With BLYP, we obtain for a V<sub>Li</sub><sup>0</sup> center in LiF<sub>2</sub>H in P6<sub>3</sub>/mmc, No. 194 (32-atom cell) a calculated widest gap near the Fermi level of 8.376 eV and a calculated gap between filled and empty levels of 0.000 eV.